Calculated properties

| crystal | theory | work of separation [J/m²] | shortest distance across [Å] | interface dipole [eV] |
|---|---|---|---|---|
| Fm-3m SrO(100)/R-3m MgCN2(11-20) interface, lattice match 3 | r2SCAN+rVV10 | 0.617 | 2.00 | -1.12 |
| R-3 Y6WO12(11-20) on R-3 In6WO12(11-20) | r2SCAN+rVV10 | 2.90 | 2.07 | -1.46 |
| Fm-3m KBr(100) on Pn-3m SiC2N4(100) | r2SCAN+rVV10 | 0.593 | 2.34 | -2.49 |
| Fm-3m Li2S(111)/P-3m1 Li2CeP2(0001) interface | r2SCAN+rVV10 | 0.957 | 2.41 | 0.00602 |
| P21/m TiS3(101) on Ia-3 In2O3(100), fit 2 | r2SCAN+rVV10 | 0.785 | 1.94 | -0.548 |
| P-3m1 CaMg2N2(0001) on Imma Zn2SnO4(101) [spinel (111)] | r2SCAN+rVV10 | 2.01 | 1.85 | 0.119 |
| R-3m CdCl2(0001)/R-3m Sb2Te2Se(0001) interface | r2SCAN+rVV10 | 0.195 | 3.61 | -0.0125 |
| P4/nmm PbClF(001) on P4/nmm ThOSe(001) | r2SCAN+rVV10 | 0.721 | 3.15 | -0.299 |